Simulation summary

| Compound | Case | Functional | Remark | log10(r_net / s⁻¹) per site at 150 °C, competing reactions neglected | log10(r_net / s⁻¹) per site at 250 °C, competing reactions neglected | log10(r_net / s⁻¹) per site at 350 °C, competing reactions neglected |
|---|---|---|---|---|---|---|
| OH-terminated amorphous HfO2 (6.7 OH nm⁻²) | reaction HfCl4 → HfCl3* + Cl* at a full inhibitor layer of 1,3-dimethylimidazol-2-ylidene (bound by IMe + H* → C5H9N2*; 0.8 per nm²), at a gas pressure of 10 Pa, in a 1.19 nm² simulation cell | transition-state theory on rev-vdW-DF2//r²SCAN+rVV10 | not checked against measurements; from a constrained structure, not a true saddle; in the adsorbed product the ligand only bridges to the surface; no saddle was found; one patch of a glass that a learned potential made; the product can fall back, so it assumes a further step that takes 1 s; with estimated vibrations | -4.1 | -3.2 | -2.5 |